DFT results

## Mg4Ta2O9 [P321, No. 150]
DFT (PBEsol) results
hole mass (harmonic mean over directions): 1.584 m_e
energy relative to the P-3c1 order with 50% unlike pairs: 134.0 meV/atom

## Y4Hf3Zr3O18 [Cm, No. 8]
HSE06 hybrid DFT results
remark: doubtful
mean electron effective mass: 0.91 electron masses

## CoNiSi2 [Pmc21, No. 26]
PET-OMat-S (machine-learned potential) results
volume: 12 Å³ per atom

## Pb3ZnS2Te2 [P3m1, No. 156]
evGW0@PBEsol results
calculated band gap: 1.4 eV

## Mg2VO3 [Immm, No. 71], -1% uniaxial strain along [010]
HSE06 hybrid DFT results
calculated band gap: 3.3 eV

## TaNbRu2Cu4 [Pmm2, No. 25]
MACE-MPA-0 (machine-learned potential) results
lowest optical phonon at the zone centre (negative if imaginary): 90.77 cm⁻¹

## A15 V3Si [Pm-3n], -0.5% uniaxial strain along [110]
SCAN+rVV10 results
density of states within about 0.2 eV of the Fermi level: 1.424 states/eV per atom

## Bi4Zr3O12 [I4/mmm]
rev-vdW-DF2 results
calculated band gap: 1.0 eV